{"compound": "YCoO3", "space_group": "Pnma", "method": "r²SCAN+U shifted to the HSE06 gap", "refractive index n (λ → ∞)": 2.34, "optical permittivity ε_opt": 5.47, "RI at 589 nm": 2.47, "optical anisotropy Δn in the long-wavelength limit": 0.045, "optical birefringence at 589 nm": 0.056, "Abbe value": 12}